Simulation summary

- amorphous oxide with a metal composition of In:Ga:Zn = 1:2:1, Ga atom (with a share of the trapped electrons; neighbours O at 1.95, 2.01 and 2.14 Å; nearest metal Zn at 2.51 Å; 1.68 Å from the defect) at an O vacancy (charge 0; the missing O was bonded to 1 In, 1 Ga and 1 Zn; nearest metals Ga at 1.7 Å, Zn at 1.7 Å, In at 2.9 Å, Ga at 3.1 Å and Ga at 3.2 Å): DFT-r2SCAN (remark: a learned potential made the glass; includes a lasting rearrangement of the glass) s-electron gain inside the atomic sphere vs. the same atom with no defect 0.21
- gallium zinc oxide (amorphous, 1 Ga per 5 Zn), Ga atom (with a share of the trapped electrons; neighbours O at 1.89, 1.90 and 1.91 Å; nearest metal Zn at 2.59 Å; 1.6 Å from the defect) at an O vacancy with one H 2.5 Å away (charge -1; as H on metal; the missing O was bonded to 1 Ga and 3 Zn; the metals nearest to the vacant site are Ga at 1.6 Å, Zn at 1.6 Å, Zn at 1.7 Å, Zn at 2.5 Å and Ga at 3.2 Å): DFT-r2SCAN (remark: a learned potential made the glass; metals trap two of the electrons, and in HSE06 such forms are almost never as stable as charge +1) s-electron gain inside the atomic sphere vs. the same atom with no defect 0.09
- gallium zinc oxide (amorphous, 5 Ga per 1 Zn), Ga atom (with a share of the trapped electrons; neighbours O at 1.87, 1.88 and 1.91 Å; nearest metal Ga at 2.43 Å; 2.99 Å from the defect) at interstitial H (charge -1; as a hydroxyl; nearest metals Ga at 2.4 Å, Ga at 2.5 Å, Ga at 2.8 Å, Ga at 3.0 Å and Ga at 3.2 Å): DFT-r2SCAN (remark: a learned potential made the glass; metals trap two of the electrons; includes a lasting rearrangement of the glass) s-electron gain inside the atomic sphere vs. the same atom with no defect 0.08
- InGaZnO4 (amorphous), Ga atom (with a share of the trapped electrons; neighbours O at 1.86, 1.91 and 1.95 Å; nearest metal Ga at 2.54 Å; 1.65 Å from the defect) at an O vacancy holding one H (charge -1; as H on metal; the missing O was bonded to 1 In and 2 Ga; nearest metals Ga at 1.7 Å, Ga at 1.8 Å, In at 2.4 Å, Zn at 2.8 Å and Zn at 3.2 Å): DFT-r2SCAN (remark: a learned potential made the glass; metals trap two of the electrons, and in HSE06 such forms are almost never as stable as charge +1) s-electron gain inside the atomic sphere vs. the same atom with no defect 0.10
- amorphous oxide with a metal composition of In:Ga:Zn = 1:3:2, Ga atom (with a share of the trapped electrons; neighbours O at 1.95, 1.95 and 1.98 Å; nearest metal Zn at 2.56 Å; 1.46 Å from the defect) at an O vacancy with one H 2.6 Å away (charge -1; as H on metal; the missing O was bonded to 1 Ga and 3 Zn; the metals nearest to the vacant site are Ga at 1.5 Å, Zn at 1.7 Å, Zn at 1.8 Å, Zn at 3.0 Å and Ga at 3.3 Å): DFT-r2SCAN (remark: a learned potential made the glass; metals trap two of the electrons, and in HSE06 such forms are almost never as stable as charge +1) s-electron gain inside the atomic sphere vs. the same atom with no defect 0.12
- amorphous oxide with a metal composition of In:Ga:Zn = 5:1:3, In atom (with a share of the trapped electrons; neighbours O at 2.20, 2.22, 2.23 and 2.25 Å; nearest metal In at 2.91 Å; 1.82 Å from the defect) at an O vacancy with one H 2.5 Å away (charge -1; as H on metal; the missing O was bonded to 2 In, 1 Ga and 1 Zn; the metals nearest to the vacant site are In at 1.8 Å, In at 1.9 Å, In at 2.7 Å, In at 3.3 Å and Ga at 3.6 Å): DFT-r2SCAN (remark: a learned potential made the glass; it may ionize in a larger cell; metals trap two of the electrons, and in HSE06 such forms are almost never as stable as charge +1) s-electron gain inside the atomic sphere vs. the same atom with no defect 0.11
- indium zinc oxide (amorphous, 1 In per 2 Zn), Zn atom (with a share of the trapped electrons; neighbours O at 1.92, 1.98 and 2.10 Å; nearest metal Zn at 2.39 Å; 1.83 Å from the defect) at an O vacancy (charge 0; the missing O was bonded to 1 In and 3 Zn; nearest metals Zn at 1.7 Å, Zn at 1.8 Å, In at 2.2 Å, Zn at 2.7 Å and In at 3.0 Å): DFT-r2SCAN (remark: a learned potential made the glass; it may ionize in a larger cell; includes a lasting rearrangement of the glass) s-electron gain inside the atomic sphere vs. the same atom with no defect 0.07